Simulation summary

| formula | symmetry | functional | result |
|---|---|---|---|
| LaMn₂O₆Y | R3, #146 | r2SCAN+U | total magnetic moment per atom 0.8 Bohr magnetons per atom |
| cobalt(II) iodide (CoI₂) | C2, #5 | r2SCAN+U | volume per atom 68 Å³ per atom |
| AuFe₂Mn₂Zn | P4/nmm, #129 | DFT-r2SCAN | maximum on-site magnetic moment 3.85 Bohr magnetons; μ0M 0.00 T; abs(P(EF)) 0.0 %; ferromagnetic stabilization energy relative to the lowest competing magnetic order -114 meV per magnetic atom |
| AgAuS | Pbcm, #57 | DFT-PBEsol | volume per atom 21 Å³ per atom |